With GGA-PBEsol, we obtain for ordered Sr0.5Ca0.5Cd in No. 225 a density of states within about 0.2 eV of the Fermi energy of 0.685 states/eV per atom, an average electron speed at the Fermi level of 5.917 10⁵ m/s, a G_VRH of 17.53 GPa, an isotropic Young's modulus in the Voigt–Reuss–Hill (VRH) scheme of 44.39 GPa, a C11 of 45.32 GPa and a C12 of 24.70 GPa.
With N12, we obtain for BiSbNb2O8 in No. 2 an electron effective mass of 1.73 m₀.
With GGA-PBEsol, we obtain for ZrRuFeGe in No. 216 an E_f of -0.48 eV atom⁻¹.
With HSE06 hybrid DFT, we obtain for BaCaMgTe3 in No. 63 a calculated smallest valence-to-conduction band gap at the same k-point of 2.359 eV.
With HSE06 hybrid DFT, we obtain for Ca2NiPtGa in No. 44 a Debye temperature derived from elastic moduli of 269.2 K.
Calculations on LiNa2CuO2 in No. 139 with SevenNet-l3i5 (machine-learned potential) yield a minimum optical phonon frequency ω_min at the Γ point (imaginary modes negative) of 140.9 cm^-1.
With GGA-PBEsol, we obtain for Al2Se5 in I4/m (+0.5% biaxial strain in the (001) plane) a V/N of 23.8 Å3/atom.
With r2SCAN meta-GGA, we obtain for HfNbMo2C4 in No. 25 a mass density of 9.613 g/cm^3, an average nearest-neighbor distance of 2.204 angstrom, a lattice constant a of 3.147 angstrom, a unit-cell parameter b of 4.459 angstrom, a unit cell dimension c of 6.296 angstrom and an avg. NN distance at the Mo site (6 neighbors) of 2.213 angstrom.
With r2SCAN-L, we obtain for HfPdZnSi2 in I-4m2 a V/N of 15.4 Å3/atom.
Calculations on ordered K0.5Li0.5BeP in No. 164 with r2SCAN meta-GGA yield an E_f of -0.61 eV atom⁻¹.
With HSE06 hybrid DFT, we obtain for Sr3Ag2Mg2P4 in No. 164 a V/N of 23.4 Å3/atom.
With HSE06+D3(BJ), we obtain for OsOBr2 in Immm a calculated band-gap energy of 0.00 eV.
Calculations on LiLuOS in No. 129 (lattice fixed to that of LiLaOS) with r2SCAN+rVV10 yield a calculated smallest valence-to-conduction band gap at the same k-point of 3.123 eV.
With optB88-vdW, we obtain for Sc3Pt2Zn in No. 123 a V/N of 18.0 Å3/atom.
With r2SCAN meta-GGA, we obtain for ordered W1.5Mo0.5Ru in No. 65 a V/N of 15.2 Å3/atom.
Calculations on MgInAlTe4 in No. 82 (+2% [100] uniaxial strain, lateral dimensions fixed) with r2SCAN meta-GGA yield an average nearest-neighbor distance of 2.696 angstrom, a minimum first-shell coordination distance d_min of Te of 2.642 angstrom and a longest Te bond length in the first coordination shell of 2.832 angstrom.